Simulation summary

1. free-standing rock-salt (Fm-3m) MgO(100) slab with 7 cation layers, 3×3 cell, bare, doped with 1 Ca for Mg per 79 Å² cell, dopants in the outermost cation layer: r²SCAN+rVV10 (remark: this method missed its lab check) segregation energy from the film's middle (negative if favorable) -1.107 eV per Ca
2. a free-standing (001) film of 6 cation layers cut from polar orthorhombic (Pca21) HfO2, polar axis c, 1×2 cell, with 2 × (OH⁻ added on the positive face and H⁺ added on the negative face), doped with 1 Ca for Hf and 1 O vacancy per 52 Å² cell, dopants in the outermost cation layer at the polarization's negative face: LDA on r²SCAN+rVV10 geometries (remark: the same calculation in r2SCAN+rVV10 missed its lab check) segregation energy from the film's middle (negative if favorable) -0.981 eV per Ca